[mBEEF] pyrochlore indium digermanate, Rh on the In site, 1 in 8 (remark: doubtful: it includes the strain energy of another functional's geometry): ΔE_sub = 3.62 eV
[LDA] monoclinic Al1 Ga5 N1 P5 (#6), Cd on the Ga site (site 4 of 5), 1 in 10 (remark: doubtful: it includes the strain energy of another functional's geometry): ΔE_sub = 1.49 eV
[HSE06] tetragonal Al1 Cu2 Se4 Zn1 (#121), Sn on the Al site, 1 in 4: ΔE_sub = 0.81 eV
[PBEsol] orthorhombic Ge1 O4 Sn1 (#47), Sb on the Sn site (site 2 of 2), 1 in 6 (remark: doubtful): ΔE_sub = 1.44 eV
[LAK] tetragonal Ge1 Ni1 Pd1 (#129), Pb on the Pd site, 1 in 8 (remark: doubtful: it includes the strain energy of another functional's geometry): ΔE_sub = 3.34 eV
[LDA] orthorhombic Cd2 S3 Se1 Zn2 (#42), Cl on the S site (site 2 of 2), 1 in 12 (remark: doubtful: it includes the strain energy of another functional's geometry): ΔE_sub = 0.89 eV
[HSE06] tetragonal Ga1 Sb1 Zr4 (#124), Al on the Ga site, 1 in 4 (remark: doubtful: it includes the strain energy of another functional's geometry): ΔE_sub = 0.46 eV
[r2SCAN+rVV10] rhombohedral C2 Cr1 O6 Rb1 (#148), B on the C site, 1 in 8: ΔE_sub = -1.60 eV